DFT results

Y2SSe2 in P-6m2 | PET-OMat-S (machine-learned potential) | formation energy -1.7 eV/atom
Zn2Hg2S3Se in Pm | DFT (PBE) | formation energy -0.4 eV/atom
Hf4C3N in Pm-3m | PW91 | formation energy -1.3 eV/atom
PtNi3Pb2Si2 in Pm | DFT (PBE) | formation energy -0.2 eV/atom
Nb3TaAs2P2 in Cm | DFT (PBEsol) | formation energy -0.9 eV/atom
C5Si9 in R3m | DFT (PBE) | formation energy 0.4 eV/atom
Dy3Ni6Al2 in Im-3m | DFT (PBE) | formation energy -0.6 eV/atom
alpha-cesium lead chloride | LAK | formation energy -1.9 eV/atom